First-principles data

amorphous In-Ga oxide (In:Ga = 3:1), O atom (neighbours Ga at 1.88 Å (which has 4 O), Ga at 1.91 Å (4 O), In at 2.19 Å (5 O), In at 2.55 Å (6 O); 2.25 Å from the defect) at an O vacancy (charge +2; the missing O was bonded to 4 In and 1 Ga; nearest metals Ga at 2.2 Å, In at 2.2 Å, In at 2.4 Å, In at 2.5 Å and In at 2.6 Å), 1 eV broadening, energy scale calibrated to ZnO's measured peak
functional: r2SCAN with a full core hole
remark: not checked against measurements; a learned potential made the glass; includes a lasting rearrangement of the glass
O K-edge absorption cross section at the 1st of 2 peaks: 1.15 Mb
O K-edge absorption cross section at the 2nd of 2 peaks: 0.68 Mb

α-Si₃N₄ in #159, interstitial Pd atom (Pdᵢ)
functional: HSE06
remark: a lower state may be missing; a charge may not be stable; a further charge may be stable; the carriers may be the host's own; this method missed its lab check
lowest charge state that is stable: -4 e

amorphous InGaZnO₄, O atom (bonded to 1 Ga and 2 Zn at 1.84 to 1.97 Å), non-defective cell, melt-quench realization 3
functional: r2SCAN
remark: such values missed their lab check; a learned potential made the glass
C_Q (e²qQ/h) of ¹⁷O: 5.16 MHz
quadrupolar asymmetry parameter ηQ: 0.26

C in #227, periodically ordered alloy containing 1 N_C per 16 C lattice sites, cell formula C₁₅N, SG R3m, charge 0, shear plane (111), shear direction [11-2], other σij = 0
functional: PBEsol
remark: not checked against measurements; may be of another magnetic state; the cell distorts with no load, and only one orientation of that was followed; earlier instabilities weren't tested; the crystal gives way abruptly
ideal shear strength (ISS) taken as the first peak in true stress: 28.1 GPa
engineering shear strain at peak shear stress: 8.3 %

HfZrO₄ in #7, hafnium–oxygen divacancy (VHf–VO), polar orthorhombic phase, Hf and Zr in alternate (001) planes, charge -2, on the O site with 2 Hf at 2.04 to 2.13 Å and 1 Zr at 2.17 Å, atom: Hf with 6 O at 2.00 to 2.23 Å, 2.3 Å from the defect
functional: r2SCAN ΔSCF
remark: such values missed their lab check, which had only other elements; the frozen core may make Hf's shifts 10 to 20% too large
Hf 4f core-level shift (CLS) referenced to the ideal bulk crystal: -0.17 eV
initial-state term of ΔEB(Hf 4f) (defective minus perfect crystal): -0.18 eV
ΔEB(Hf 4f) due to final-state effects (vs. the pristine host): 0.01 eV

Al(C₂H₅)Cl₂(ads) → Al(C₂H₅)Cl(ads) + Cl(ads) on Al₃Sc(111) with mixed Al/Sc termination
functional: rev-vdW-DF2
remark: this method missed its lab check
activation energy from the adsorbed reactant: 0.07 eV
ETS − E(gas-phase reactant): -1.74 eV

the reaction H2O* + F* → HF* + OH* on Ir(111)
functional: rev-vdW-DF2
remark: not checked against measurements
reaction energy at infinite separation of the adsorbed species: 0.31 eV

Al in #225, sheared along [110] on (001), cell otherwise free to relax
functional: r2SCAN
small-strain shear modulus: 48 GPa